Simulation summary

RPBE + transition-state theory with r2SCAN vibrations predicts that IrSi (iridium monosilicide) (Pnma) (exactly stoichiometric) (remark: the same calculation in r2SCAN missed its lab check on diffusion in compounds; the perfect crystal would probably distort at 0 K; the crystal distorts easily, so it may depend on the cell; may not be converged with the cell's size; a lower path may exist) has a local Arrhenius slope at 300 °C, as an activation energy, of the net-transport (not tracer) diffusivity of Ir in the b direction of 3.50 eV, a lg D of Ir parallel to b at 100 °C, mass-transport diffusivity rather than tracer diffusivity, D in cm² s⁻¹ of -51.6, a lg D of Ir parallel to b at 300 °C, mass-transport diffusivity rather than tracer diffusivity, D in cm² s⁻¹ of -35.2 and a lg D of Ir parallel to b at 400 °C, mass-transport diffusivity rather than tracer diffusivity, D in cm² s⁻¹ of -30.6.